Calculated properties

FeCo2Ni2 (I4/mmm) / MEAM (force field) / lowest zone-centre optic mode frequency (negative when imaginary): 117.4 cm-1
MoSeTe (R3m) / SevenNet-0+D3(BJ) (machine-learned potential) / lowest zone-centre optic mode frequency (negative when imaginary): 95.64 cm-1
InCu3O2 (R-3m) / PBE / lowest zone-centre optic mode frequency (negative when imaginary): 53.69 cm-1
MoPI (P63mc) / PBE+D3(BJ) / lowest zone-centre optic mode frequency (negative when imaginary): 44.20 cm-1